* HgIInTe in P3m1, under biaxial strain of -1.6% in the (0001) plane: MACE-MPA-0+D3(BJ) (machine-learned potential) E$_{strained}$ − E$_{unstrained}$ 2.770 meV per atom, mean in-plane stress σ$_{∥}$ (positive = tensile) -0.774 GPa
* CoNb$_{3}$Ni$_{2}$Si$_{3}$ in P3m1: r2SCAN density ρ 6.654 g/cm³, avg. NN distance r$_{NN}$ 2.370 Å, unit cell dimension a 3.818 Å, lattice parameter c 10.66 Å, average distance from the Nb site to its 10 nearest neighbors 2.784 Å